Li4HF3 (#221), neutral fluorine vacancy (VF), 32-site supercell; GW (G0W0@r2SCAN); theoretical largest Eg near the Fermi energy: 3.868 eV; theoretical gap between the highest occupied and lowest unoccupied levels: 3.865 eV
YNi4ZnSn2 (11-20) (#166), 4.2 Å thick film; r2SCAN meta-GGA; theoretical band-gap energy: 0.00 eV
As4O2SeS3 (#8); HSE06+D3 (remark: doubtful: the cell and its end members may not have kept one structure); mixing energy relative to As2OS2 and As2OSe2 in the C2/m structure: 5.039 meV atom⁻¹
Ti5Te8 (#12); r2SCAN+SOC; average DOS within approximately ±0.4 eV of the Fermi level: 0.766 states/eV per atom
LaScGeO5 (#15), substitutional zirconium impurity at the lanthanum site (ZrLa), 1-in-4 replacement; TASK; cell spin magnetic moment: 1 μB; largest on-site spin moment: 0.749 μB
Ti4Ir3 (P-1), neutral Ir vacancy (site 3 of 3), 28-atom cell; r2SCAN+SOC; average DOS within approximately ±0.4 eV of the Fermi level: 0.759 states/eV per atom
Mg3Pt12Ag (#123), substitutional lithium impurity at the magnesium site (LiMg) (site 1 of 2), 1-in-6 replacement; SevenNet-l3i5 (machine-learned potential); ΔE_sub: 0.74 eV
BaZrP2 (R-3m), (11-20) surface, 7.8 Å film; PET-OMAD-S (machine-learned potential); γ_surf: 0.79 J m⁻²